compound; space group; case; functional; calculated Eg [eV]
TlSe-type InGaSe₂; -; +3.6% (001) biaxial strain; vdW-DF-cx; 0.00
LaPtAu2; C2/c; at 1.5 GPa; HSE; 0.00
RbMgCrCl6; P312; spins alternating (10-11) planes; r²SCAN; 2.77
Zn₄SiGe₃O₁₂; Cm, #8; +3% (010) biaxial strain; mBEEF; 3.44
WCoNi6; P4/mmm; -; LDA (VWN); 0.00
Bi₃SbS₃; P2₁/m, #11; (100) in-plane biaxial strain of +2%, no out-of-plane cell relaxation; HSE; 1.00
LiCrO₂; C2/m, #12; -0.75% (001) biaxial strain; GGA-PBEsol; 1.14
LiTiRhSn; F-43m; -; MGGAC; 1.23
Hf₂TiS₄Se₂; Cm, #8; (001) in-plane biaxial strain of +1%, no out-of-plane cell relaxation; vdW-DF-C09; 0.33
Li₄Sr₄As₃P; Pm, #6; P = 2 GPa; GGA-PBEsol; 0.92
TiZr2C2; Immm; +3% biaxial strain in the (001) plane; MS1; 0.00
Mg4CuGa; I422; at 2 GPa; r²SCAN; 0.00